DFT results

In2Au3Pd4 [C2/m] by HSE06 → DOS within ~0.4 eV of EF 0.251 states/eV per atom